Calculated properties

Formula	Space group	Theory	Remark	Result
monoclinic RbCs5I6	#10	WC	doubtful	hole effective mass (harmonic mean over directions) 0.858 m₀
tetragonal TaZrB2	#123	MACE-MPA-0 (machine-learned potential)	-	G_Hill 130.8 GPa; Young's modulus (Voigt–Reuss–Hill average) 328.1 GPa; second-order elastic constant C11 383.1 GPa; second-order elastic constant C12 192.2 GPa; second-order elastic constant C13 91.97 GPa; second-order elastic constant C33 484.7 GPa
hexagonal ReWSe4	#187	PBE+D3(BJ)	-	cell length a 3.278 angstrom; c 12.66 angstrom; density 9.664 g/cm^3; average nearest-neighbor distance 2.530 angstrom; minimum first-shell coordination distance d_min of Re 2.522 angstrom; maximum distance from Re to its first-shell neighbors 2.522 angstrom
Ti2CuAl	Pmmm	revPBE	-	near-Fermi-level density of states (DOS, window half-width ≈ 0.2 eV) 1.002 states/eV per atom